According to PET-OMAD-S (machine-learned potential), ordered Hf$_{0.5}$Zr$_{0.5}$N in P$\bar{6}$m2, no. 187 has an elastic constant C44 of 140.3 GPa, a Poisson's ratio (Hill average) of 0.239, a longitudinal speed of sound in a polycrystal of 6.370 km/s, a transverse speed of sound in a polycrystal of 3.732 km/s and an elastic Debye temperature of 545.3 K.